Calculated properties

Task: estimate the DFT (r2SCAN) result for the (10-10) surface plane of hexagonal Ti<sub>3</sub>In<sub>3</sub>Al<sub>2</sub> intermetallic [P-62m] (6.4 Å thick film).
Answer: surface formation energy 1.43 J/m²

Q: What does DFT (r2SCAN) give for a neutral Rh vacancy in Rh3Cu5 [R-3m] (32-atom cell, Rh-rich)?
A: The formation energy is 1.19 eV.

Task: estimate the DFT (r2SCAN) result for tetragonal In<sub>5</sub>AlP<sub>4</sub>As<sub>2</sub> [P-4m2].
Answer: cell length a 4.170 Å and length of lattice vector c 17.70 Å

Task: estimate the LDA (VWN) result for a (110)-oriented monoclinic K<sub>2</sub>SCl<sub>6</sub> surface [C2/m] (11.1 Å thick film) (remark: doubtful: it includes the strain energy of another functional's geometry).
Answer: surface formation energy 0.13 J/m²

Task: estimate the DFT (PBEsol) result for a neutral Cu vacancy (4-fold site) in Cu5ZnO8 [F-43m] (28-atom cell).
Answer: electronic density of states near the Fermi level (within about 0.4 eV) 0.714 states/eV per atom, spin polarization around the Fermi energy 25.71 %, total spin moment per cell 10.53 μ_B and maximum local spin moment 0.592 μ_B

Task: estimate the DFT (PBEsol) result for a neutral hafnium antisite on the zinc site (Hf<sub>Zn</sub>) (site 3 of 3) in monoclinic Hf<sub>6</sub>CuZn<sub>5</sub> intermetallic [C2/m] (24-atom host supercell, chemical potentials taken from the elemental phases).
Answer: formation energy 1.39 eV

Task: estimate the optPBE-vdW result for a substitutional arsenic impurity (As<sub>Ru</sub>) in ruthenium (substituted fraction x = 1/36).
Answer: electronic density of states near the Fermi level (within about 0.4 eV) 0.865 states/eV per atom

Q: What does SCAN+rVV10 give for gallium replacing silicon (Ga<sub>Si</sub>) (next to 1 Ge and 3 Si) in tetragonal ordered Ge<sub>0.4</sub>Si<sub>0.6</sub> [I4<sub>1</sub>] (substituted fraction x = 1/24) (remark: doubtful: it includes the strain energy of another functional's geometry)?
A: The substitution energy is 0.60 eV.

Q: What does DFT (PBEsol) give for platinum replacing nickel (Pt<sub>Ni</sub>) in tetragonal nickel cobaltite [I4<sub>1</sub>/amd] (substituted fraction x = 1/4)?
A: The cell length a is 5.647 Å, the length of lattice vector c is 8.136 Å, the avg. dopant–NN distance (4 neighbors) is 2.034 Å and the ΔV/V (per-atom volumes) is 2.517 %.

Q: What does DFT (PBEsol) give for a neutral sulfur vacancy defect (v<sub>S</sub>) (5-fold site) in rhombohedral LiSbS<sub>2</sub> [R-3] (simulation box of 48 atoms)?
A: The computed largest energy gap near the Fermi level is 0.382 eV and the computed HOMO-LUMO energy gap ΔE<sub>HL</sub> is 0.382 eV.

Task: estimate the hybrid DFT (HSE06) result for silicon replacing aluminum (Si<sub>Al</sub>) in orthorhombic zinc chromium aluminum sulfide ZnCrAlS<sub>4</sub> [Imma] (substituted fraction x = 1/4).
Answer: substitution energy 2.73 eV

Q: What does DFT (r2SCAN) give for a neutral selenium vacancy defect (v<sub>Se</sub>) in stannite-type MgCu<sub>2</sub>SnSe<sub>4</sub> (32-atom host supercell, chemical potentials taken from the elemental phases)?
A: The formation energy is 1.80 eV.

Task: estimate the MS-PBEl result for a (11-20)-oriented rhombohedral lithium ruthenium oxide LiRuO<sub>3</sub> surface [R3c] (5.0 Å thick film).
Answer: vacuum work function 5.31 eV

Q: What does mBEEF give for a neutral thorium antisite on the radium site (Th<sub>Ra</sub>) in hexagonal radium thorium nitride RaThN<sub>2</sub> [P6<sub>3</sub>/mmc] (simulation box of 32 atoms)?
A: The computed largest energy gap near the Fermi level is 0.997 eV and the computed HOMO-LUMO energy gap ΔE<sub>HL</sub> is 0.000 eV.

Task: estimate the DFT (r2SCAN) result for a neutral Mo vacancy in Zr3MoRh2 [P4/mmm] (24-atom cell, from the pure elements).
Answer: formation energy 1.49 eV

Task: estimate the DFT (PBEsol) result for a neutral fluorine vacancy defect (v<sub>F</sub>) (site 1 of 3) in triclinic rubidium rhodium fluoride Rb<sub>3</sub>RhF<sub>6</sub> [P-1] (simulation box of 30 atoms).
Answer: average outward relaxation of the first-neighbor shell around the defect -0.259 Å and largest displacement magnitude among host-lattice atoms 0.541 Å